When the reaction WCp2* → W(cyclo[CCHCHCHCH])(Cp)* + H* on W(110) is calculated with optB88-vdW//rev-vdW-DF2 (remark: this method puts whole depositions too far uphill), the ΔE<sub>rxn</sub> (species adsorbed separately) is -0.79 eV.

We ran optB88-vdW//r²SCAN+rVV10 on the reaction [CH3O3S]* + Ru(EtCp)2 → EtCp* + [CH3O3S]Ru(EtCp) (Ru(EtCp)2 = bis(ethylcyclopentadienyl)ruthenium) at a full inhibitor layer of methanesulfonic acid (bound by MeSO3H + OH* → CH3SO3* + H2O; 3.4 per nm²) on amorphous SiO2 with 4.1 OH per nm² (1.45 nm² cell) (remark: not checked against measurements; one patch of a glass that a learned potential made; the slab has a lower form) and found that its ΔE<sub>rxn</sub> (separated reactants → adsorbed products) is 1.54 eV and its ΔE<sub>rxn</sub> (separated reactants → separated products) is 2.52 eV.

When the reaction MoCl5 → MoCl4* + Cl* at a full inhibitor layer of butanal (bound by butanal → C4H7O* + ½ H2; 5.6 per nm²), less one molecule per cell, on bare TiN(100) (1.78 nm² cell) is calculated with rev-vdW-DF2//r²SCAN+rVV10 (remark: not checked against measurements; a product has no bond to the surface, and might desorb; its electronic state is in doubt), the ΔE<sub>rxn</sub> (separated reactants → adsorbed products) is -1.71 eV.

When dissociation of adsorbed CHNH into HCN* and H* on Si-terminated t-WSi<sub>2</sub>(112) (tetragonal) is calculated with RPBE//rev-vdW-DF2 (remark: not checked against measurements; the surface itself rearranges), the ΔE<sub>rxn</sub> (species adsorbed separately) is -0.17 eV.

When the reaction RuCl2(CO)3* + H* → RuCl(CO)3* + HCl* on Ru/Si-terminated CsCl-type RuSi(110) is calculated with RPBE//rev-vdW-DF2 (remark: this method puts whole depositions too far uphill), the ΔE<sub>rxn</sub> (species adsorbed separately) is 0.35 eV.

We ran r²SCAN on r²SCAN+rVV10 geometries on the reaction P=O + HF → P(F)-OH of one molecule with one P=O bond in borophosphosilicate glass with a 3:2:14 molar ratio of boron to phosphorus to silicon (model composition Si<sub>28</sub>B<sub>6</sub>P<sub>4</sub>O<sub>75</sub>) (at one typical double bond, 1.45 Å long, between O bonded to 1 P in all and the attacked P, whose O ligands lie at 1.45, 1.54, 1.57 and 1.60 Å) (remark: the same calculation in r2SCAN+rVV10 missed its lab check on reaction energies; the glass is a bond-switching model) and found that its energy change on reaction, starting from the free gas and the gas-free glass (negative when favoured) is -0.06 eV.

We ran rev-vdW-DF2 on the bond scission of adsorbed SiBrCH<sub>3</sub> that gives CH<sub>3</sub>* and SiBr* on Si-terminated C54-type TiSi<sub>2</sub>(111) (remark: not checked against measurements) and found that its ΔE<sub>rxn</sub> (species adsorbed separately) is 0.39 eV.

We ran r²SCAN+rVV10//rev-vdW-DF2 on Al–Cl bond cleavage in Al(CH<sub>3</sub>CH(CH<sub>2</sub>)CH<sub>3</sub>)3Cl* to give Al(CH<sub>3</sub>CH(CH<sub>2</sub>)CH<sub>3</sub>)3* and Cl* on the Al-terminated (110) surface of Al<sub>3</sub>Ti (remark: this method puts whole depositions too far uphill) and found that its ΔE<sub>rxn</sub> (species adsorbed separately) is 0.04 eV.

When the reaction star-C4* → CCC* + C* on Al/Co-terminated CoAl(110) (star-C4: three bare carbon atoms around a fourth) is calculated with rev-vdW-DF2 (remark: not checked against measurements; the program warned about an electronic state), the ΔE<sub>rxn</sub> (species adsorbed separately) is -1.20 eV.

We ran optB88-vdW//rev-vdW-DF2 on the reaction Rh(C2H4)(Cp)* → Rh(Cp)* + C2H4* on Rh(111) (remark: this method puts whole depositions too far uphill) and found that its ΔE<sub>rxn</sub> (species adsorbed separately) is -0.18 eV.

When the reaction CH2CHCCH* → CHCHCCH* + H* on Ru(10-15) is calculated with rev-vdW-DF2 (remark: not checked against measurements), the ΔE<sub>rxn</sub> (species adsorbed separately) is -0.20 eV.

We ran r²SCAN+rVV10 on the reaction [C2H5S]* + HfCp(NMe2)3 → NMe2* + [C2H5S]Hf(C5H5)(NMe2)2 (HfCp(NMe2)3 = (cyclopentadienyl)tris(dimethylamido)hafnium) at a full inhibitor layer of ethanethiol (bound by EtSH + OH* → C2H5S* + H2O; 3.3 per nm²), less one molecule per cell, on OH-terminated amorphous HfO<sub>2</sub> (6.7 OH nm⁻²) (1.19 nm² surface unit cell) (remark: not checked against measurements; one patch of a glass that a learned potential made; the separated products may be too high) and found that its ΔE<sub>rxn</sub> (separated reactants → separated products) is 0.24 eV.

When the reaction O-H* + SiMe3(NMe2) → O-SiMe3* + HNMe2 (SiMe3(NMe2) = (dimethylamino)trimethylsilane) on hydroxylated m-ZrO<sub>2</sub>(-111), bridging OH coverage 4.5 nm⁻² (1.33 nm² surface unit cell) is calculated with rev-vdW-DF2//r²SCAN+rVV10 (remark: not checked against measurements), the ΔE<sub>rxn</sub> (separated reactants → adsorbed products) is -1.27 eV, the ΔE<sub>rxn</sub> (separated reactants → separated products) is -0.88 eV and the energy of desorption of the volatile product is 0.39 eV.

We ran RPBE//rev-vdW-DF2 on the reaction Mo(C6H6)* → Mo* + C6H6* on Mo(110) precovered with 4.5 CN per nm² (1.12 nm² cell) (remark: this method puts whole depositions too far uphill; the layer rearranges into a higher form than its reference, and a lower one may exist) and found that its ΔE<sub>rxn</sub> (species adsorbed separately) is 1.15 eV.

We ran PBE0-D3(BJ) on r²SCAN+rVV10 geometries on the reaction Si-O + H2O → Si-OH + H-O of one molecule with one Si-O bond in non-crystalline La<sub>2</sub>Si<sub>2</sub>O<sub>7</sub> (lowest of all such bonds tested) (remark: the same calculation in r2SCAN+rVV10 missed its lab check on reaction energies; a learned potential made the glass; the search is unsure in glasses with a metal) and found that its energy change on reaction, starting from the free gas and the gas-free glass (negative when favoured) is -1.24 eV.

We ran RPBE//rev-vdW-DF2 on the reaction CH2CH* → CH2* + CH* on Ir(211) (remark: not checked against measurements) and found that its ΔE<sub>rxn</sub> (species adsorbed separately) is -0.15 eV.

When the reaction C4H10N* + H2 → BuNH2 + H* at a full inhibitor layer of butylamine (bound by BuNH2 → C4H10N* + ½ H2; 6.1 per nm²) on clean copper (111) surface (1.48 nm² surface unit cell) is calculated with rev-vdW-DF2//r²SCAN+rVV10 (remark: r2SCAN+rVV10 missed its lab check on layers' densities and losses), the ΔE<sub>rxn</sub> (separated reactants → adsorbed products) is -0.61 eV, the ΔE<sub>rxn</sub> (separated reactants → separated products) is 0.19 eV, the energy of the separated products relative to the separated reactants, with surface annealing is 0.11 eV and the energy of desorption of the volatile product is 0.80 eV.

When the reaction MoOBr3* → MoBr3* + O* on Si-terminated Mo3Si(110) is calculated with rev-vdW-DF2 (remark: this method puts whole depositions too far uphill), the ΔE<sub>rxn</sub> (species adsorbed separately) is -0.12 eV.

When the etch step *AgCl + *Cl → AgCl2(g) (the Ag is an adatom, and takes Cl from the terrace) on Ag(111) with 3.5 Cl per nm² on its terrace (1.15 nm² cell) is calculated with rev-vdW-DF2//r²SCAN+rVV10 (remark: not checked against measurements; the product is barely a minimum), the surface reaction energy before product desorption is -0.01 eV.

We ran rev-vdW-DF2//r²SCAN+rVV10 on the reaction O-H* + Mo(NtBu)2(NMe2)2 → O-Mo(NtBu)(NHtBu)(NMe2)2* (Mo(NtBu)2(NMe2)2 = bis(tert-butylimido)bis(dimethylamido)molybdenum) on β-Si<sub>3</sub>N<sub>4</sub>(0001) surface with OH and NH densities of 6.0 and 6.0 nm⁻², respectively (1.50 nm² surface unit cell) (remark: not checked against measurements; the slab has a lower form) and found that its ΔE<sub>rxn</sub> (separated reactants → adsorbed products) is -1.00 eV.

We ran RPBE//r²SCAN+rVV10 on the reaction H* + H* → H2(g) (recombinative desorption) at two neighbouring atoms of a step's edge (Si-H and Si-H) on H-covered Si(001)-2×1 with unrebonded SB steps (surface cell area 4.73 nm²) (remark: not checked against measurements) and found that its net reaction energy to the desorbed, separated products is 2.04 eV.

When the reaction AlBrCl* → AlBr* + Cl* on Al-terminated Al3Ta(110) is calculated with r²SCAN+rVV10//rev-vdW-DF2 (remark: this method puts whole depositions too far uphill; the surface itself rearranges), the ΔE<sub>rxn</sub> (species adsorbed separately) is 0.65 eV.

We ran rev-vdW-DF2 on the reaction TaNI* → TaN* + I* on N-terminated ε-TaN(10-11) (remark: this method puts whole depositions too far uphill) and found that its ΔE<sub>rxn</sub> (species adsorbed separately) is -0.08 eV.

We ran RPBE//rev-vdW-DF2 on the reaction CH2CH(O)CH2NC* → CH2CHCH2NC* + O* on Ni-terminated δ-Ni2Si(100) (axes b < a < c) (remark: not checked against measurements) and found that its ΔE<sub>rxn</sub> (species adsorbed separately) is -0.77 eV.